crystal; space group; case; method; result
wurtzite gallium nitride; P63mc, no. 186; +3% (11-20) biaxial strain, out-of-plane dimension fixed; DFT (PBEsol); "mean nearest-neighbor separation 1.977 angstrom; shortest Ga nearest-neighbour distance 1.977 angstrom; d_max from Ga to its first coordination shell 2.003 angstrom"
Hf2Zr2WC5; R-3m, no. 166; +1% (0001) biaxial strain, out-of-plane dimension fixed; DFT (PBEsol); "mean nearest-neighbor separation 2.284 angstrom; shortest Zr nearest-neighbour distance 2.326 angstrom; d_max from Zr to its first coordination shell 2.338 angstrom"
Ru3Rh2; C2/m; +4.5% shear strain between [001] and [010]; DFT (PBE); "mean nearest-neighbor separation 2.621 angstrom; shortest Ru nearest-neighbour distance 2.592 angstrom; d_max from Ru to its first coordination shell 2.815 angstrom"
PbCdO2; Cm; on the lattice of SnCdO2; rev-vdW-DF2; "mean nearest-neighbor separation 2.240 angstrom; mean Pb-site bond distance (CN = 4) 2.394 angstrom"
TaNb3O8; Cmmm, no. 65; +3.6% [010]/[100] shear strain; DFT (r2SCAN); "mean nearest-neighbor separation 1.999 angstrom; shortest Nb nearest-neighbour distance 1.946 angstrom; d_max from Nb to its first coordination shell 2.177 angstrom"
1T-palladium ditelluride; -; with the lattice vectors of NiTe2; rev-vdW-DF2; "mean nearest-neighbor separation 2.676 angstrom; mean Pd-site bond distance (CN = 6) 2.676 angstrom"
TmN (thulium nitride); Fm-3m, no. 225; +2.4% [001]/[110] shear strain; DFT (PBE); "mean nearest-neighbor separation 2.413 angstrom; shortest N nearest-neighbour distance 2.413 angstrom; d_max from N to its first coordination shell 2.413 angstrom"
PtNi3GeSi3; Pm, no. 6; +1.6% (001) biaxial strain, out-of-plane dimension fixed; DFT (PBE); "mean nearest-neighbor separation 2.360 angstrom; shortest Si nearest-neighbour distance 2.350 angstrom; d_max from Si to its first coordination shell 2.905 angstrom"
Ni3Fe; Pmmn; +3% shear strain between [100] and [001]; DFT (PBEsol); "mean nearest-neighbor separation 2.427 angstrom; shortest Fe nearest-neighbour distance 2.426 angstrom; d_max from Fe to its first coordination shell 2.504 angstrom"
MoTaS4; -; sheet; DFT (PBEsol); "mean nearest-neighbor separation 2.414 angstrom; distance between the outermost atomic planes 3.112 angstrom; unit-cell parameter a 3.232 angstrom; b 5.608 angstrom; mean Ta-site bond distance (CN = 6) 2.440 angstrom"
Li4NaF5; I4/mmm, no. 139; +2.25% [001]/[100] shear strain; DFT (PBEsol); "mean nearest-neighbor separation 1.969 angstrom; shortest Li nearest-neighbour distance 1.929 angstrom; d_max from Li to its first coordination shell 2.222 angstrom"
zirconium carbosulfide MAX phase; P63/mmc, no. 194; +2.4% (11-20) biaxial strain, out-of-plane dimension fixed; DFT (r2SCAN); "mean nearest-neighbor separation 2.445 angstrom; shortest C nearest-neighbour distance 2.344 angstrom; d_max from C to its first coordination shell 2.373 angstrom"